First-principles data

cubic metallic rhodium [Fm-3m, #225], random distribution of Pt on the Rh sublattice, 25.0 per 100 lattice sites | DFT (PBEsol) | shortest Pt–Pt distance 2.68 Å | shortest Pt–Rh distance 2.65 Å | shortest Rh–Rh distance 2.62 Å